According to HSE12s+SOC, the (100) surface of AlB2P2As in C2 (10.3 Å film) has an electron affinity of 4.09 eV.

According to optPBE-vdW, Pb7CaSe8 in P4/mmm (far pair) (remark: doubtful: it includes the strain energy of another functional's geometry) has an interaction energy of the pair (negative for attraction) of -0.019 eV.

According to r2SCAN+rVV10, the (110) surface of CoFe4Zr5 in P4/mmm (8.8 Å film) has a theoretical band gap of 0.00 eV.

At the DFT-PBEsol level, the (010) surface of CdCu2GeSSe3 in Cm (8.0 Å film) shows an electron affinity of 4.28 eV.

According to DFT-PBEsol, Pt replacing Ni in NiPd2Co in Cmmm (1 in 8) has a density of states within about 0.4 eV of the Fermi level of 1.342 states/eV per atom, a spin polarisation near the Fermi level of -65.31 %, a net spin moment of the cell of 26.26 μB and a largest spin moment on one atom of 1.995 μB.

At the DFT (LDA) level, the (100) surface of Cr4Mo in I4/m (12.9 Å film) shows a work function of 4.62 eV.

At the HISS level, the (11-20) surface of Au2Sn3 in R-3c (10.9 Å film) (remark: doubtful: it includes the strain energy of another functional's geometry) shows a surface energy of 0.72 J/m².

At the rVV10 level, neutral H in an interstitial position in MoNbV2Te8 in Pmm2 (24-atom cell) shows a density of states within about 0.4 eV of the Fermi level of 0.488 states/eV per atom, a spin polarisation near the Fermi level of -5.23 %, a net spin moment of the cell of 3.55 μB and a largest spin moment on one atom of 1.027 μB.